DFT results

When the surface reaction O3* → O2* + O* over Ir(111) in the presence of 1.9 adsorbed acac groups per nm² (1.61 nm² cell, acac: acetylacetonate) is calculated with harmonic transition-state theory on r²SCAN+rVV10//rev-vdW-DF2 (remark: the same calculation in rev-vdW-DF2 missed its lab check on clean surfaces' barriers; no saddle was found on the path), the log10 of the unblocked reaction probability per gas-surface encounter at 300 °C (no blocking by the layer) is 0.0. When the reaction Rh(EtCp)(chd)* → Rh(cyclo[C(CHCH3)CHCHCHCH])(chd)* + H* on Rh(111) precovered with 1.3 (EtCp) per nm² (1.57 nm² cell, chd: 1,3-cyclohexadiene) is calculated with harmonic transition-state theory on r²SCAN+rVV10//rev-vdW-DF2 (remark: the same calculation in rev-vdW-DF2 missed its lab check on clean surfaces' barriers; any barrier to entering the layer is left out; the slab's lower magnetic state isn't used; may be too fast, as any rise to the separated fragments isn't counted), the log10 of the unblocked reaction probability per gas-surface encounter at 300 °C (no blocking by the layer) is 0.0. We ran harmonic transition-state theory on RPBE//rev-vdW-DF2 on the reaction Ru(Me-amd)2(CO)2* → Ru(Me-amd)2(CO)* + CO* on Ru(0001) precovered with 10.1 H per nm² (1.59 nm² cell, Me-amd: N,N'-dimethylacetamidinate) (remark: the search may have missed a lower arrangement of the layer; may be too fast, as any rise to the separated fragments isn't counted) and found that its log10 of the unblocked reaction probability per gas-surface encounter at 300 °C (no blocking by the layer) is -20.8. We ran harmonic transition-state theory on RPBE//rev-vdW-DF2 on the reaction MoCp(CO)2(NO)* → MoCp(CO)2* + NO* on Mo(321) precovered with 10.8 NH per nm² (1.67 nm² cell) (remark: the barrier may be far too high, as the path may not begin at the reactant's lowest pose; only an estimate, as no saddle converged; may be too fast, as any rise to the separated fragments isn't counted) and found that its log10 of the unblocked reaction probability per gas-surface encounter at 300 °C (no blocking by the layer) is -30.6.